PET-OMat-S+D3(BJ) (machine-learned potential) gives MoSeS (space group P-3m1, No. 164) ((0001)-plane biaxial strain: -1.6%) a total energy per atom referenced to zero strain of 7.154 meV atom⁻¹ and a mean in-plane stress σ_∥ (positive = tensile) of -3.975 GPa.
PBEsol gives BiAlO3 (space group R3m, No. 160) (+2.4% biaxial strain in (0001), no Poisson relaxation) a total energy per atom referenced to zero strain of 14.22 meV atom⁻¹ and a mean in-plane stress σ_∥ (positive = tensile) of 8.378 GPa.
PBE predicts that YReRu2Si2 (space group Cmmm, No. 65) (-2% uniaxial strain parallel to [100]) has a total energy per atom referenced to zero strain of 5.435 meV atom⁻¹ and a σ_uniaxial (tensile > 0) of -5.045 GPa.
SevenNet-0 (machine-learned potential) predicts that Hf5Al2C3 (space group R-3m, No. 166) ((0001)-plane biaxial strain: -2.4%) has a total energy per atom referenced to zero strain of 12.61 meV atom⁻¹ and a mean in-plane stress σ_∥ (positive = tensile) of -5.392 GPa.
PET-MAD-S 1.6 (machine-learned potential) predicts that YSc (space group P-6m2, No. 187) ((0001)-plane biaxial strain: -2.4%) has a total energy per atom referenced to zero strain of 9.712 meV atom⁻¹ and a mean in-plane stress σ_∥ (positive = tensile) of -2.272 GPa.
PBE predicts that ordered Ta0.5Nb0.5P (space group C2, No. 5) ((010)-plane biaxial strain: +1%) has a total energy per atom referenced to zero strain of 3.637 meV atom⁻¹ and a mean in-plane stress σ_∥ (positive = tensile) of 3.766 GPa.
GFN1-xTB (tight binding) gives tsumoite (BiTe) ((0001)-plane biaxial strain: -0.5%) a total energy per atom referenced to zero strain of 0.233 meV atom⁻¹ and a mean in-plane stress σ_∥ (positive = tensile) of -0.250 GPa.
MACE-MPA-0 (machine-learned potential) gives a 2D slab of NaBiCl4 (under an in-plane biaxial strain of +1%) a total energy per atom referenced to zero strain of 0.502 meV atom⁻¹ and a mean in-plane 2D stress (positive = tensile) of 0.154 N/m.
PBEsol predicts that ordered In0.5Al0.5GaS3 (space group Cm, No. 8) (+1.5% uniaxial strain parallel to [010]) has a total energy per atom referenced to zero strain of 1.439 meV atom⁻¹ and a σ_uniaxial (tensile > 0) of 1.591 GPa.
PBE+D4 gives ordered Hg0.5Zn0.5Te (space group P-4m2, No. 115) (-1.5% uniaxial strain parallel to [110]) a total energy per atom referenced to zero strain of 0.604 meV atom⁻¹ and a σ_uniaxial (tensile > 0) of -0.390 GPa.
MACE-MPA-0 (machine-learned potential) gives MgZn2O3 (space group Cm, No. 8) (+2% uniaxial strain parallel to [010]) a total energy per atom referenced to zero strain of 1.762 meV atom⁻¹ and a σ_uniaxial (tensile > 0) of 2.264 GPa.
MACE-MPA-0 (machine-learned potential) predicts that TiTaSi4 (space group F222, No. 22) (-2.4% strain along [100], no Poisson relaxation) has a total energy per atom referenced to zero strain of 9.095 meV atom⁻¹ and a σ_uniaxial (tensile > 0) of -8.623 GPa.
MACE-MPA-0 (machine-learned potential) predicts that PbGe2Se3 (space group P-3m1, No. 164) ((0001)-plane biaxial strain: -0.8%) has a total energy per atom referenced to zero strain of 0.643 meV atom⁻¹ and a mean in-plane stress σ_∥ (positive = tensile) of -0.516 GPa.
PET-OMat-S (machine-learned potential) gives Be12Co (space group I4/mmm, No. 139) ((001)-plane biaxial strain: -1.5%) a total energy per atom referenced to zero strain of 3.893 meV atom⁻¹ and a mean in-plane stress σ_∥ (positive = tensile) of -5.308 GPa.
LDA gives GeS (space group R3m, No. 160) ((0001)-plane biaxial strain: -1%) a total energy per atom referenced to zero strain of 1.789 meV atom⁻¹ and a mean in-plane stress σ_∥ (positive = tensile) of -1.322 GPa.
CHGNet 0.3.0 (machine-learned potential) predicts that a sheet of InS (+2.4% uniaxial strain along a shortest lattice vector) has a total energy per atom referenced to zero strain of 1.291 meV atom⁻¹ and a uniaxial stress (tension positive) of 0.494 N/m.